Simulation summary

The (10-11) surface of BaTl2 (space group P63/mmc) (8.0 Å film) was studied in PW91, where its computed band gap equals 0.00 eV.
Within SCAN, a freestanding sheet of GeC is found to have an ionization energy of 5.03 eV.
The (11-20) face of trigonal MoSiC2 (space group P3m1) (4.6 Å thick layer) was studied in DFT (LDA), where its work function equals 4.87 eV.
Within DFT (PBEsol), the (100) face of orthorhombic ordered GaP0.4As0.6 (space group Imm2) (7.9 Å thick layer) (remark: doubtful: the k-points may have missed a band edge, or a crossing of bands) is found to have an electron affinity of 4.09 eV.
A freestanding sheet of monoclinic Mo3S4Se2 (space group Cm) (1 layer thick) was studied in PBE+D3(BJ) (remark: doubtful), where its electron affinity equals 3.71 eV.
cubic Y2CaSe4 (space group Fd-3m) was studied in DFT (PBEsol), where its computed band gap equals 2.04 eV.
The (110) surface of Li3As (space group Fm-3m) (6.5 Å film) was studied in PBE+D3(BJ) (remark: doubtful: it includes the strain energy of another functional's geometry), where its surface energy equals 1.05 J/m2.
monoclinic ordered HfSe1.5S0.5 (space group Cm) was studied in PBE+D3(BJ) (remark: doubtful), where its mean electron effective mass equals 0.43 m_e.
A freestanding sheet of tetragonal BaSnF4 (2-layer slab) was studied in PBE+D3(BJ), where its ionization energy equals 5.58 eV.
monoclinic ordered Mg0.5Zn0.5O (space group Cm) was studied in DFT (PBE), where its volume equals 12.3 Å³/atom.
The (10-10) face of hexagonal InP (space group P63/mmc) (6.7 Å thick layer) was studied in DFT (PBE), where its mean distance to the nearest neighbour equals 2.742 Å, its distance between the film's outermost nuclei equals 5.563 Å and its shortest distance between two atoms equals 2.740 Å.
Within DFT (PBEsol), the (11-20) face of rhombohedral Y2ScAlO6 (space group R-3) (5.5 Å thick layer) is found to have a mean distance to the nearest neighbour of 1.941 Å, a distance between the film's outermost nuclei of 4.515 Å and a shortest distance between two atoms of 1.828 Å.
Within DFT (PBEsol), the (11-20) face of trigonal HgZnSSe (space group P3m1) (6.0 Å thick layer) is found to have an electron affinity of 4.17 eV.
A (001)-oriented slab of InTe (≈9-Å-thick layer) was studied in AM05, where its density of states within about 0.2 eV of the Fermi level equals 0.421 states/eV per atom.
orthorhombic ordered HgSe0.25S0.75 (space group Pmm2) was studied in DFT (r2SCAN) (remark: doubtful: it includes the strain energy of another functional's geometry), where its formation energy equals -0.26 eV/atom.
Within DFT (PBE), the (11-20) surface of ScAlO3 (space group R3c) (7.6 Å film) is found to have an electron affinity of 2.94 eV.
The (110) face of rocksalt LiF (7.2 Å thick layer) was studied in HSE06@PBE, where its electron affinity equals 0.90 eV. Experimentally, LiF (Fm-3m) has an electron affinity of 1 eV (nanostructure, 15 nm nanocrystalline film on Si(001), not epitaxial, (e).
Within DFT (r2SCAN), P substituting for S (site 2 of 2) in Li2In2SeS3 (space group C2) (8.33% P) is found to have a net spin moment of the cell of 1 μB and a largest spin moment on one atom of 0.444 μB.
Within SCAN, Vac_K^{0} (9-fold site) in hexagonal K3P (space group P63/mmc) (24-atom supercell) (remark: doubtful) is found to have a net spin moment of the cell of 1 μB.
Within PW91, CdIn2Se4 (space group P-42m) is found to have a computed widest gap near the Fermi level of 0.999 eV and a computed gap between filled and empty levels of 0.999 eV. As measured, it has a band gap of 1.55 eV (α, indirect, photoconductivity).
Within DFT (PBE), Sb_Ge (site 5 of 5) in trigonal ordered Ge0.625Si0.375 (space group P3m1) (1 out of 20) is found to have a substitution energy of 0.82 eV.
The (010) face of monoclinic Ag2InSn (space group P21/m) (4.9 Å thick layer) was studied in DFT (PBEsol), where its mean distance to the nearest neighbour equals 2.863 Å, its distance between the film's outermost nuclei equals 2.890 Å and its shortest distance between two atoms equals 2.852 Å.
A vanadium substitutional on Zr in trigonal ZrSnS4 (space group P-3m1) (1 out of 4) was studied in DFT (LDA), where its net spin moment of the cell equals 1 μB and its largest spin moment on one atom equals 1.001 μB.
Within DFT (PBEsol), α-CsHF2 is found to have a mean electronic relative permittivity of 2.161, a long-wavelength refractive index (mean over directions) of 1.470 and a birefringence (extraordinary less ordinary index) of 0.002.